Simulation summary

[CCSD(T) with measured sublimation enthalpies and rev-vdW-DF2's formation energy of the solid] the reaction Ni(acac)2(g) + 2 SiH4(g) → NiSi2(s) + 2 CH3C(O)CHCCH2(g) + 3 H2(g) + 2 H2O(g), acac: acetylacetonate: Δ_rH(298 K) = 1.60 eV
[ωB97M-V with measured sublimation enthalpies and rev-vdW-DF2's formation energy of the solid] the reaction TiCpCl3(g) + 10 SiHCl3(g) → TiSi2(s) + 7 SiCl4(g) + SiCl2(g) + 5/2 C2H4(g) + H2(g) + 3 HCl(g) (remark: this method missed its lab check): Δ_rH(298 K) = 3.71 eV